Computed values

formula; space group; system; theory; net spin on all the La atoms [electrons]; net spin on all the O atoms [electrons]; net spin on all the Zr atoms [electrons]
monoclinic ZrO2; P21/c; La on Zr's site next to a vacancy of O, charge -2, spin 1/2, on the O site with 3 Zr at a mean 2.09 Å, about C1 symmetry; r²SCAN on HSE06 geometries; 0.02; 0.30; 0.68